DFT results

formula	space group	case	method	calculated energy gap [eV]	measured
ZrNbAl	Amm2	-	r2SCAN	0.00	-
SrCoO2F	P21	-	HSE06	4.35	-
Mg₃Pd₅Ti₃O₁₉	P1̄	-	r²SCAN+U	1.48	-
zinc-blende GaP	F-43m	-	DD-RSH-CAM with spin-orbit coupling	2.29	band gap 2.26 eV (zinc blende, indirect)
HfInGa₂	P2/m	-	r2SCAN	0.00	-
TaCo	Pm3̄m	-	r2SCAN	0.00	-
Na₂Mn₃SiO₆	P31m	-	HSE06	2.88	-
Tl2Ti2O7	Fd-3m	-	HSE06	0.68	-
LiScVO₄	Cmcm	-	HSE06	2.62	-
HfFeZn₂	R3m	-	r2SCAN	0.00	-
Mg₂Pd₃F₁₅	P1̄	-	HSE06	2.61	-
Co₃O₂F₄	P4₂/mnm	-	HSE06	2.06	-
Fe₃TiO₆	P1	-	r²SCAN+U	1.15	-
AgHgSe₂	R3̄m	-	r²SCAN+rVV10	0.00	-
MnScN2	P4/nmm	-	r2SCAN	0.00	-
Al₂SnSi₂	P2	-	r2SCAN	0.00	-
CdIn₄I₆	P4/mnc	-	HSEsol	1.82	-
Ti₅As₂	Pmc2₁	-	r²SCAN+rVV10	0.00	-
Ag2Cu2O2(SeO3)	P21/m	-	r²SCAN+rVV10	1.25	-
V₅MoO₁₂	I4₁md	-	r²SCAN+U	0.00	-
Ba6Zr10O11	P4mm	no spin	r2SCAN	0.00	-
ThFeSi3	I4mm	-	r2SCAN	0.00	-
BiAuSc₂O₆	I4/mcm	-	r²SCAN+rVV10	0.00	-
Hf3MoAs6	Pm	-	r²SCAN+rVV10	0.00	-
Sn2Ge	Cmcm	-	r2SCAN	0.00	-
Ca₄PdO₆	R3̄c	-	HSE06	3.60	-
In23C40F37	P1	-	r²SCAN+rVV10	0.00	-
NaInSnO₄	Pmc2₁	-	HSE06	3.37	-
ZrTe	I4₁md	-	r2SCAN	0.00	-
Ga2GeSi2Te3	P-3m1	-	HSE06	0.41	-
CaTaWC	Amm2	-	r2SCAN	0.00	-
Ni2Pd4Te	P4/mmm	-	r2SCAN	0.00	-